Within HSE06, SrBi2SnO6 (R3) is found to have a cell volume per atom of 15.8 Å³ per atom.